First-principles data

r²SCAN+rVV10 run on wurtz-stannite CdLi₂GeS₄(120) finished: surface energy per unit area = 0.4 J/m²